First-principles data

compound	space group	system	functional	volume [Å³/atom]
Cu$_{2}$LaSb$_{4}$Y	P4mm	uniaxial [100] strain of +1.2%	DFT (LDA)	22.7
Al2TaNbO8	Cm	+2.4% biaxial strain in the (001) plane	DFT-PBEsol	12.2